r2SCANh gives Ge7O32PSr16 (P1, #1) a cell volume per atom of 15 Å³ per atom.

r2SCAN predicts that Cu2GeMgTe4 (I-42m, #121) has a cell volume per atom of 28 Å³ per atom.

r2SCAN+rVV10 predicts that CuSr (P63/mmc, #194) has a cell volume per atom of 31 Å³ per atom.

r2SCAN+U gives LaMoO4 (C2/c, #15) a cell volume per atom of 14 Å³ per atom.